NbCuO3 in C2/m, monoclinic, +2% biaxial strain in the (001) plane, other dimensions held by r2SCAN => calculated band gap 1.13 eV; vs observed: unstrained NbCuO3 (C2/m): band gap 2.0 eV (approximate value)
CuMgP in F-43m, cubic by r2SCAN => mean electron mass 0.44 m_e
Mg2CaSb2 in P-3m1, trigonal by HSE06@PBE => calculated band gap 1.32 eV
GaAu2Ba in R-3m, rhombohedral by HSE06 => elastic constant C13 30.97 GPa, elastic constant C33 77.36 GPa, elastic constant C44 13.45 GPa, Poisson's ratio (Hill average) 0.338, longitudinal speed of sound in a polycrystal 2.879 km/s, transverse speed of sound in a polycrystal 1.425 km/s
GaMgBa in P4/nmm, tetragonal by HSE06 => density of states within about 0.2 eV of the Fermi level 0.670 states/eV per atom
HgZrSe2 in R-3m, rhombohedral by LAK => hole mass (harmonic mean over directions) 0.341 m_e
Cd5SSeTe3 in R3m, +0.8% uniaxial strain along [0001] by PBEsol => lowest optical phonon at the zone centre (negative if imaginary) 20.89 cm⁻¹
Re3S3Se2Te in P3m1 by HSE06+D3(BJ) => density of states within about 0.2 eV of the Fermi level 0.435 states/eV per atom, spin polarisation near the Fermi level 82.95 %, largest spin moment on one atom 0.889 μB